We ran r2SCAN meta-GGA on the (010) surface of InGaSnO5 in #62 and found that its surface energy is 0.90 J m⁻².

We ran r2SCAN+U+rVV10 on the (112) surface of Zn2V4O9 in #2 and found that its surface energy is 1.44 J m⁻².

We ran r2SCAN+U on the (10-14) surface of MgNiGe2O6 in #146 and found that its surface energy is 1.38 J m⁻².

We ran r2SCAN meta-GGA on the (10-10) surface of Zr4SiC3 in #194 and found that its surface energy is 1.90 J m⁻².